Simulation summary

## a free-standing (101) film of 8 cation layers cut from polar orthorhombic (Pca21) HfO2, polar axis c, 1×2 cell, with 3 × (OH⁻ added on the positive face and H⁺ added on the negative face) per 73 Å² cell
r²SCAN+rVV10 results
remark: not checked against measurements
mean cation–O bond length for 2-coordinate O on the negatively polarized surface: 1.99 Å
average Bader charge of O bonded to 2 cations at the negative polar face: -1.28 e
mean cation–O bond length for 3-coordinate O on the negatively polarized surface: 2.12 Å
average Bader charge of O bonded to 3 cations at the negative polar face: -1.32 e
mean bond distance to the cation for 1-coordinate OH on the negatively polarised face: 1.99 Å
average net Bader charge of 1-fold cation-coordinated OH at the negative polar surface: -0.68 e

## AlAs [No. 216], 1/2[1-10](111) slip, in the shuffle set, with 2×10²⁰ free holes per cm³
LDA on r²SCAN geometries results
remark: not checked against measurements
γus (normal and lateral relaxation): 933 mJ/m²

## amorphous InGaZnO4 of low density (5.53 g/cm³), In atom (bonded to 5 O; to 6 O without the defect; 2.30 Å from the defect) at an O vacancy (charge +2; the missing O was bonded to 1 In and 2 Ga; nearest metals In at 2.3 Å, Ga at 2.5 Å, Zn at 2.9 Å, Ga at 3.1 Å and Ga at 3.5 Å)
r2SCAN results
remark: not checked against measurements; a learned potential made the glass; without the cell's charged background, about 0.2 eV higher per unit of positive charge; with the core hole its sign may differ
initial-state contribution to the In 1s binding energy shift from the average over In atoms in the defect-free film: 0.28 eV
initial-state chemical shift of the In 1s XPS binding energy from the same atom's defect-free value: 0.33 eV

## silicon (001) (clean, 2x1 reconstruction), band of the Si-H stretch of SiH bonded to C and two Cl (one mode per cell) at the reacting site after the step SiH2Cl2(g) → SiHCl2* + H* (at the two atoms of one dimer (bare Si and bare C)), 2.4 nm² cell
r²SCAN+rVV10 results
remark: the product may have lower forms
harmonic vibrational frequency: 2216 cm⁻¹
Morse-estimated fundamental ν01: 2136 cm⁻¹
harmonic wavenumber after deuteration (H → D): 1594 cm⁻¹

## AlMe2Cl adsorbed on bare anatase TiO2(101), coverage 0.86 per nm², intact
rev-vdW-DF2//r²SCAN+rVV10 results
remark: not checked against measurements
adsorption energy with respect to 1/2 (AlMe2Cl)2(g): -1.17 eV

## AlN(10-10) surface with one OH on every surface Al atom and one H on every surface N atom, etch step *Al + *OH + HF(g) → *Al-F + H2O(g) (HF turning OH into H2O), 0.93 nm² cell
r²SCAN+rVV10 results
remark: not checked against measurements; the surface is metastable, as it has a lower form
reaction barrier measured from the adsorbed initial state: 0.30 eV
energy of the transition state with respect to the infinitely separated reactants: -0.50 eV
reverse barrier from the adsorbed products: 0.42 eV
ΔE_overall (maximum of later-state minus earlier-state energy, incl. desorption): 0.49 eV

## isolated Si⁰–Ru⁰ atom pair, lowest electronic state found, relative to the separate atoms
scalar-relativistic LDA results
remark: not checked against measurements
interatomic potential at 1.1 Å: 55.75 eV
interatomic potential at 1.2 Å: 32.36 eV
interatomic potential at 1.3 Å: 18.00 eV
interatomic potential at 1.4 Å: 9.023 eV
interatomic potential at 1.5 Å: 3.271 eV
interatomic potential at 1.6 Å: -0.554 eV

## FE BaTiO3 (tetragonal, P4mm, (001) orientation) between the Co-terminated faces of two CoAl(001) electrodes shorted together, 17 cation planes thick, ending in TiO2, CsCl-type CoAl strained to fit the film, abrupt single-domain model, planes counted from the interface that the polarization points away from
r²SCAN+rVV10 results
remark: not checked against measurements
mean Bader charge per cation in cation plane 13: 2.30 e
mean Bader charge per cation in cation plane 14: 1.56 e
mean Bader charge per cation in cation plane 15: 2.30 e
mean Bader charge per cation in cation plane 16: 1.57 e
mean Bader charge per cation in cation plane 17: 2.04 e

## LaAl2 [No. 227], Al–La vacancy pair
RPBE results
remark: the same calculation in r2SCAN missed its lab check on diffusion in compounds
migration energy barrier: 0.80 eV
diffusion activation energy Q, E_f + Em, stoichiometric composition at 300 °C: 3.09 eV

## Mo(110) with 3.6×10¹⁴ Cl/cm² on its terrace, etch step *MoCl + *Cl → MoCl2(g) (the Mo is an adatom, and takes Cl from the terrace), 1.12 nm² cell
r²SCAN+rVV10 results
remark: not checked against measurements; a lower path may exist
forward activation energy: 0.85 eV
reverse barrier from the adsorbed products: 0.68 eV

## amorphous MgSiO3, reaction Si-O + NH3 → Si-NH2 + H-O of one molecule with one Si-O bond, at one 1.63 Å bond picked as typical, with the attacked Si bonded to 4 O, and the leaving O to 2 Si at an angle of 125° to the bond
rev-vdW-DF2 on r²SCAN+rVV10 geometries results
remark: barely checked against measurements; a learned potential made the glass; other bonds change too; probably about 0.2 eV too low, to judge by coupled cluster on molecules; the search is unsure in glasses with a metal; includes the molecule's move from another atom, where it may react more easily
activation energy relative to the molecule's lowest-energy state next to the bond: 3.74 eV

## one Ru atom on free-standing pristine monolayer 1H-MoS2, at 6% biaxial tension
r²SCAN+rVV10 results
remark: not checked against measurements; may not be converged; a trap on the path costs more to leave; assumes that the spin changes freely
permeation barrier across the sheet, referenced to the landing site: 0.40 eV